Relaxed structures from a DFT study of interstitial Li at the P core of the 30° Shockley partial in InP (F-43m)

They can include metastable forms and reference structures, such as a clean host or a free molecule. Learned potentials proposed many of the starting structures, and made any amorphous part.

The defect in the dipole's cell (In288LiP288, charge +1), relaxed in r2SCAN:
577
Lattice="22.3452 -20.4671 0.9988 21.172 20.4671 -0.9253 0 0 16.707" pbc="T T T"
P 13.006 9.794 -0.404
In 27.548 7.209 -0.257
P 27.507 9.774 -0.258
In 15.434 10.634 -0.274
In 29.908 10.601 -0.344
P 17.893 6.386 -0.227
P 25.141 6.371 -0.196
In 20.313 7.224 -0.192
P 20.282 9.78 -0.206
In 22.693 10.624 -0.203
P 15.466 13.194 -0.247
P 22.694 13.183 -0.162
In 17.888 14.043 -0.17
In 25.094 14.034 -0.2
In 25.219 3.813 -0.136
P 17.964 16.6 -0.076
P 25.115 16.589 -0.111
In 20.383 17.472 -0.054
In 15.863 0.442 0.034
In 22.941 0.411 0.024
P 13.517 -0.479 0.14
In 27.998 -2.981 0.236
In 13.553 -3.031 0.294
P 30.53 -7.227 0.393
P 32.977 -3.74 0.37
In 11.228 -6.607 0.485
In 32.95 -6.319 0.485
P 11.187 -4.052 0.508
P 8.73 -7.287 0.618
Li 8.757 -4.804 0.63
In 6.296 -2.958 0.743
In 35.416 -2.926 0.851
P 6.391 -0.415 0.877
In 4.046 0.484 0.997
P 42.965 -0.439 1.103
In 40.568 0.425 1.169
P 4.406 3.012 1.247
P 35.622 -0.394 1.282
In 6.857 3.844 1.306
P 6.922 6.396 1.422
In 35.928 3.882 1.519
P 9.983 -0.598 1.635
P 35.971 6.436 1.559
In 9.36 7.213 1.619
P 11.899 2.937 1.72
P 33.522 3.126 1.689
In 31.146 7.279 1.702
P 31.133 9.834 1.734
In 11.796 10.677 1.666
In 14.312 3.837 1.846
P 14.247 6.39 1.765
P 28.761 6.384 1.827
P 16.654 9.788 1.825
In 26.302 10.606 1.844
In 28.826 3.82 1.888
P 21.521 6.373 1.904
In 16.672 7.232 1.852
In 23.933 7.214 1.893
P 23.896 9.772 1.883
In 19.073 10.633 1.881
P 19.09 13.191 1.921
P 26.277 13.168 1.88
In 21.5 14.044 1.937
P 31.264 -0.454 1.979
P 19.182 2.973 1.954
P 26.427 2.967 1.957
In 21.597 3.818 1.969
P 21.562 16.602 2.031
In 23.963 17.475 2.007
P 24.175 -0.443 2.109
In 12.264 0.436 2.147
In 19.348 0.425 2.134
In 26.576 0.412 2.071
P 16.944 -0.428 2.185
P 19.532 -17.482 2.3
In 21.936 -16.617 2.252
P 22.007 -14.06 2.337
In 24.422 -13.209 2.342
In 21.999 -6.393 2.34
P 21.928 -3.838 2.263
In 17.101 -2.98 2.296
In 24.343 -2.994 2.271
In 33.509 0.659 2.333
In 17.202 -13.196 2.399
P 24.447 -10.651 2.373
P 17.205 -10.64 2.428
In 19.614 -9.795 2.377
In 26.867 -9.805 2.418
P 19.586 -7.239 2.359
P 26.858 -7.247 2.386
P 14.698 -3.851 2.408
P 29.233 -3.838 2.357
In 31.654 -2.951 2.395
In 14.767 -6.409 2.451
In 29.28 -6.395 2.461
P 31.728 -10.681 2.563
In 12.383 -9.834 2.57
P 12.367 -7.278 2.624
P 34.164 -7.216 2.601
In 10.02 -3.009 2.559
P 7.591 -3.894 2.749
In 7.497 -6.491 2.778
In 36.597 -6.397 2.829
In 7.818 0.452 2.814
P 36.659 -3.838 2.921
In 39.104 -3.007 3.019
P 2.975 -0.436 3.104
P 39.373 -0.459 3.239
In 0.582 0.439 3.165
In 36.981 0.373 3.351
P 8.137 2.943 3.378
P 37.1 2.958 3.572
In 10.598 3.736 3.749
P 10.585 6.315 3.73
In 34.776 7.261 3.666
In 32.379 3.983 3.805
P 32.345 6.515 3.794
In 13.003 7.219 3.836
P 13.006 9.79 3.774
In 29.923 10.637 3.84
In 27.554 7.226 3.918
P 27.521 9.786 3.921
In 15.431 10.64 3.903
P 15.455 13.202 3.93
P 15.528 2.974 3.971
P 30.035 2.966 3.963
In 17.958 3.819 4.028
In 25.217 3.817 4.038
P 17.888 6.375 3.952
P 25.149 6.375 3.978
In 20.308 7.221 3.987
P 20.284 9.779 3.97
In 22.696 10.628 3.977
P 22.707 13.189 4.015
In 17.878 14.043 4.012
In 25.109 14.046 3.991
In 30.123 0.384 4.106
P 22.814 2.968 4.064
P 17.944 16.6 4.115
P 25.194 16.609 4.053
In 20.36 17.466 4.13
P 27.732 -0.453 4.198
P 20.581 -0.439 4.207
In 15.669 0.432 4.238
In 22.976 0.416 4.189
P 23.132 -17.472 4.339
In 25.549 -16.606 4.345
In 20.72 -2.99 4.345
In 18.318 -16.629 4.397
P 25.63 -14.052 4.436
In 20.798 -13.209 4.431
P 23.209 -7.243 4.436
P 18.314 -3.841 4.377
P 25.564 -3.847 4.378
In 27.984 -2.995 4.42
P 13.224 -0.429 4.371
P 18.391 -14.066 4.475
In 28.053 -13.204 4.502
P 20.814 -10.649 4.464
P 28.092 -10.644 4.518
In 16.007 -9.804 4.528
In 23.229 -9.8 4.458
P 15.979 -7.25 4.523
In 18.384 -6.395 4.45
In 25.629 -6.402 4.463
P 32.991 -3.728 4.544
In 13.5 -2.974 4.487
P 13.606 -10.659 4.626
In 30.52 -9.792 4.631
P 30.534 -7.221 4.569
In 11.119 -6.362 4.677
In 32.954 -6.311 4.66
P 11.082 -3.767 4.725
P 8.743 -7.271 4.82
In 6.429 -2.997 4.911
In 35.457 -2.969 5.022
P 6.742 -0.443 4.995
In 4.291 0.433 5.139
In 33.595 0.651 5.131
P 42.884 -0.442 5.294
In 40.492 0.429 5.374
P 4.448 2.984 5.413
P 35.842 -0.471 5.485
In 6.883 3.826 5.467
P 6.934 6.384 5.585
In 35.954 3.892 5.678
P 35.979 6.442 5.742
In 9.365 7.213 5.788
In 11.795 10.678 5.841
P 11.844 2.892 5.927
P 33.566 3.104 5.861
P 14.23 6.364 5.947
In 31.14 7.287 5.903
P 31.131 9.834 5.916
In 14.278 3.802 6.035
In 28.814 3.824 6.03
P 28.756 6.386 6
In 16.659 7.219 6.027
P 16.648 9.779 5.998
In 26.305 10.613 6.019
P 19.191 2.975 6.128
P 26.417 2.967 6.131
In 21.604 3.819 6.144
P 21.526 6.374 6.079
In 23.937 7.215 6.067
P 23.9 9.773 6.059
In 19.069 10.626 6.056
P 19.091 13.185 6.093
P 26.295 13.17 6.061
In 21.502 14.044 6.109
P 31.471 -0.382 6.181
P 21.579 16.602 6.192
In 23.985 17.48 6.159
P 16.971 -0.435 6.282
P 24.147 -0.448 6.302
In 19.367 0.426 6.269
In 26.539 0.412 6.272
In 21.922 -16.614 6.432
P 21.924 -3.84 6.448
P 19.514 -17.48 6.477
P 22.001 -14.057 6.514
In 24.414 -13.197 6.521
P 24.448 -10.641 6.549
P 19.583 -7.237 6.544
In 21.996 -6.394 6.522
P 14.719 -3.857 6.542
P 29.26 -3.815 6.531
In 17.112 -2.986 6.458
In 24.338 -2.997 6.452
In 17.209 -13.191 6.576
P 17.205 -10.636 6.613
In 19.614 -9.793 6.558
In 26.87 -9.795 6.598
P 26.867 -7.236 6.563
In 14.764 -6.413 6.608
In 29.292 -6.377 6.637
In 31.682 -2.906 6.57
In 12.108 0.413 6.567
P 31.73 -10.682 6.737
In 12.378 -9.83 6.705
P 12.363 -7.277 6.701
P 34.161 -7.216 6.778
In 7.519 -6.456 6.919
In 9.927 -3.091 6.939
In 36.594 -6.4 7.019
P 7.533 -3.908 6.994
P 36.648 -3.843 7.129
In 39.085 -2.992 7.21
P 3.009 -0.427 7.191
In 7.682 0.452 7.234
In 0.609 0.438 7.28
P 39.313 -0.441 7.464
In 36.92 0.452 7.607
P 8.091 2.968 7.58
P 9.935 -0.62 7.746
P 37.101 3.008 7.762
In 34.763 7.276 7.841
In 10.562 3.752 7.942
P 10.576 6.327 7.908
P 13.005 9.793 7.949
In 32.366 3.896 7.953
P 32.355 6.452 7.961
In 12.997 7.222 8.012
In 29.905 10.633 8.012
P 15.556 2.978 8.143
P 29.999 2.998 8.128
P 17.894 6.389 8.127
In 27.548 7.21 8.097
P 20.282 9.781 8.147
P 27.512 9.769 8.097
In 15.434 10.633 8.08
P 15.465 13.194 8.106
In 30.178 0.449 8.211
P 22.811 2.965 8.245
In 17.971 3.838 8.198
In 25.218 3.813 8.218
P 25.141 6.37 8.157
In 20.313 7.226 8.162
In 22.694 10.625 8.151
P 22.695 13.183 8.192
In 17.887 14.044 8.183
In 25.097 14.033 8.156
P 25.132 16.588 8.24
P 27.784 -0.437 8.344
P 17.969 16.601 8.278
In 20.391 17.471 8.299
P 20.535 -0.433 8.393
In 15.864 0.447 8.388
In 22.942 0.412 8.377
P 23.141 -17.474 8.503
In 25.56 -16.611 8.501
In 20.708 -2.985 8.525
P 13.525 -0.476 8.493
In 18.331 -16.619 8.584
P 25.634 -14.056 8.6
In 20.801 -13.205 8.611
P 20.82 -10.647 8.641
In 23.234 -9.797 8.637
P 23.217 -7.24 8.613
In 18.368 -6.39 8.63
In 25.636 -6.394 8.639
P 18.299 -3.833 8.561
P 25.576 -3.839 8.553
In 13.554 -3.029 8.649
In 27.997 -2.981 8.589
P 18.395 -14.059 8.655
In 28.06 -13.218 8.669
P 28.093 -10.654 8.692
In 15.989 -9.797 8.706
P 15.958 -7.239 8.702
P 30.53 -7.226 8.746
P 32.976 -3.74 8.723
P 13.577 -10.63 8.801
In 30.518 -9.798 8.806
In 11.179 -6.57 8.84
In 32.949 -6.319 8.838
P 11.233 -4.053 8.855
P 8.741 -7.289 8.975
In 6.343 -3.003 9.09
In 35.416 -2.926 9.204
P 6.395 -0.442 9.229
In 4.06 0.473 9.35
P 42.967 -0.44 9.456
In 40.57 0.425 9.523
P 35.621 -0.395 9.635
P 4.409 3.005 9.601
In 6.858 3.838 9.659
P 6.923 6.392 9.775
In 35.927 3.883 9.873
P 35.971 6.436 9.912
P 9.979 -0.629 9.988
P 33.522 3.126 10.044
In 9.36 7.212 9.972
In 11.795 10.677 10.019
P 11.894 2.927 10.071
P 14.245 6.387 10.118
In 31.146 7.276 10.054
P 31.133 9.825 10.08
In 14.306 3.832 10.198
In 28.826 3.818 10.241
P 28.762 6.381 10.179
In 16.67 7.231 10.206
In 23.934 7.217 10.245
P 16.653 9.787 10.178
P 23.901 9.775 10.235
In 19.072 10.633 10.234
In 26.306 10.618 10.189
P 26.302 13.177 10.227
P 31.264 -0.454 10.332
P 19.183 2.975 10.307
P 26.426 2.966 10.31
In 21.598 3.819 10.322
P 21.523 6.375 10.257
P 19.089 13.191 10.274
In 21.5 14.044 10.287
In 26.576 0.411 10.425
P 21.57 16.602 10.385
In 23.977 17.471 10.355
P 16.948 -0.426 10.537
P 24.175 -0.444 10.463
In 12.25 0.42 10.495
In 19.351 0.427 10.487
In 21.937 -16.618 10.605
P 21.928 -3.838 10.619
In 24.343 -2.994 10.625
P 19.532 -17.483 10.653
P 22.008 -14.061 10.69
In 24.422 -13.209 10.696
P 24.446 -10.651 10.726
In 19.613 -9.794 10.73
P 19.586 -7.238 10.712
P 26.857 -7.247 10.739
In 21.999 -6.393 10.694
P 29.233 -3.839 10.711
In 17.11 -2.978 10.653
In 31.653 -2.951 10.748
In 33.509 0.658 10.688
In 17.202 -13.195 10.752
P 17.204 -10.639 10.781
In 26.867 -9.805 10.771
In 14.758 -6.405 10.802
In 29.279 -6.395 10.815
P 14.714 -3.848 10.76
In 9.963 -3.091 10.825
P 31.728 -10.682 10.916
In 12.377 -9.825 10.92
P 12.36 -7.272 10.963
P 34.163 -7.217 10.955
In 7.524 -6.441 11.059
P 7.565 -3.889 11.127
In 36.597 -6.397 11.182
In 7.828 0.437 11.156
P 36.66 -3.838 11.274
In 39.106 -3.007 11.371
P 2.979 -0.439 11.457
In 0.586 0.437 11.517
P 39.373 -0.459 11.592
In 36.981 0.373 11.705
P 8.135 2.932 11.732
P 37.101 2.958 11.925
In 34.776 7.262 12.018
In 10.592 3.733 12.096
P 10.585 6.313 12.082
P 32.345 6.514 12.149
P 13.006 9.789 12.127
In 32.379 3.982 12.16
In 13.002 7.218 12.188
In 29.922 10.637 12.175
P 15.527 2.974 12.323
P 30.035 2.965 12.317
P 17.887 6.375 12.306
P 25.149 6.375 12.331
In 20.307 7.22 12.34
In 27.554 7.225 12.268
P 20.284 9.779 12.323
P 27.521 9.785 12.268
In 15.431 10.639 12.257
In 22.696 10.628 12.326
P 15.454 13.201 12.284
In 25.11 14.047 12.32
P 22.814 2.967 12.417
In 17.957 3.819 12.38
In 25.217 3.816 12.39
P 22.707 13.19 12.365
In 17.878 14.043 12.365
P 25.193 16.609 12.42
In 22.977 0.416 12.543
In 30.123 0.384 12.461
P 17.944 16.599 12.467
In 20.361 17.466 12.479
P 27.732 -0.453 12.551
P 20.581 -0.439 12.561
In 15.668 0.431 12.588
P 23.133 -17.474 12.692
In 25.551 -16.609 12.695
P 18.315 -3.841 12.737
P 25.564 -3.847 12.733
In 20.721 -2.99 12.702
P 13.225 -0.431 12.72
In 18.319 -16.63 12.75
P 18.391 -14.066 12.827
P 25.63 -14.054 12.789
In 20.798 -13.209 12.784
P 20.814 -10.649 12.817
In 23.229 -9.8 12.811
P 23.209 -7.243 12.79
In 18.384 -6.395 12.803
In 25.629 -6.402 12.817
In 13.491 -2.977 12.822
In 27.985 -2.995 12.774
In 28.053 -13.204 12.854
P 28.092 -10.644 12.871
In 16.007 -9.803 12.88
P 15.979 -7.25 12.871
P 30.534 -7.221 12.923
P 32.991 -3.729 12.897
P 13.605 -10.659 12.974
In 30.52 -9.793 12.984
In 11.119 -6.363 13.019
In 32.953 -6.311 13.014
P 11.071 -3.769 13.027
P 8.741 -7.271 13.128
In 6.422 -2.99 13.238
In 35.457 -2.969 13.374
P 6.744 -0.44 13.354
In 4.292 0.433 13.491
In 33.595 0.651 13.485
P 42.885 -0.443 13.646
In 40.493 0.429 13.726
P 35.843 -0.471 13.838
P 4.448 2.984 13.767
In 6.882 3.826 13.815
P 6.934 6.384 13.938
In 35.954 3.891 14.031
P 35.98 6.442 14.095
In 9.365 7.212 14.14
P 33.566 3.104 14.216
In 11.795 10.678 14.194
P 11.843 2.898 14.279
P 14.23 6.364 14.3
In 31.139 7.288 14.254
P 31.13 9.84 14.26
In 14.279 3.803 14.387
In 28.814 3.825 14.383
P 21.524 6.372 14.432
P 28.756 6.388 14.352
In 16.659 7.219 14.381
In 23.935 7.212 14.419
P 16.648 9.779 14.351
P 23.895 9.769 14.412
In 19.069 10.626 14.409
In 26.3 10.601 14.362
P 19.092 13.185 14.446
P 26.273 13.161 14.406
P 31.471 -0.382 14.535
P 19.189 2.973 14.481
P 26.417 2.967 14.484
In 21.602 3.817 14.497
In 21.503 14.044 14.459
P 21.571 16.602 14.547
In 23.972 17.485 14.509
P 16.967 -0.437 14.635
In 19.365 0.424 14.623
In 26.539 0.412 14.626
P 24.148 -0.448 14.656
P 19.515 -17.48 14.83
In 21.922 -16.614 14.784
P 21.925 -3.84 14.804
In 17.102 -2.988 14.812
In 24.339 -2.997 14.807
P 22.002 -14.057 14.867
In 17.21 -13.192 14.929
In 24.414 -13.197 14.873
P 24.448 -10.641 14.902
In 19.615 -9.794 14.911
P 19.583 -7.238 14.897
P 26.867 -7.236 14.916
In 21.997 -6.395 14.875
P 14.701 -3.86 14.89
P 29.26 -3.815 14.884
In 31.683 -2.907 14.924
In 12.12 0.422 14.911
P 17.206 -10.637 14.966
In 26.87 -9.795 14.95
P 12.37 -7.283 15.04
In 14.773 -6.415 14.958
In 29.292 -6.377 14.991
P 31.73 -10.683 15.09
In 12.383 -9.839 15.055
P 34.161 -7.216 15.131
In 7.491 -6.503 15.2
In 9.956 -3.04 15.218
In 36.594 -6.4 15.372
P 7.534 -3.908 15.354
P 36.647 -3.843 15.482
P 3.007 -0.424 15.545
In 39.084 -2.992 15.561
In 0.606 0.44 15.633
In 7.68 0.464 15.582
P 39.313 -0.441 15.816
P 8.092 2.975 15.933
In 36.92 0.452 15.96
P 9.937 -0.603 16.099
P 37.101 3.008 16.116
In 34.764 7.273 16.195
In 10.564 3.756 16.296
In 32.366 3.898 16.307
P 10.576 6.33 16.262
P 32.354 6.456 16.315
In 12.999 7.223 16.365
P 15.554 2.974 16.497
P 29.999 2.999 16.482
In 30.178 0.45 16.564
P 22.811 2.965 16.598
In 17.97 3.835 16.552
P 20.534 -0.434 16.747
P 27.784 -0.436 16.697
P 23.14 -17.473 16.856
In 18.331 -16.62 16.937
In 25.558 -16.608 16.852
P 18.293 -3.834 16.914
P 25.577 -3.839 16.907
In 20.704 -2.985 16.878
P 18.395 -14.059 17.008
P 25.633 -14.054 16.953
In 20.801 -13.205 16.964
In 28.06 -13.216 17.021
P 28.093 -10.653 17.045
P 20.821 -10.647 16.994
In 23.234 -9.798 16.99
P 23.217 -7.241 16.967
In 18.37 -6.391 16.983
In 25.636 -6.395 16.992
In 15.992 -9.8 17.059
P 15.959 -7.241 17.055
P 13.579 -10.632 17.154
In 30.519 -9.798 17.159
